First-principles data

With WC, we obtain for substitutional Pb on the Si site (PbSi) (4-fold site) in La2Au4GaSi3 in P-4m2, No. 115 (1-in-12 replacement) a mean density of states in a window of roughly ±0.4 eV centred on EF of 0.369 states/eV per atom.
Calculations on a Co3PtNi3(0001) slab in P6_3/m, No. 176 (10.2 Å thick) with HSE06 yield a magnetic moment per atom of 1.32 μB per atom.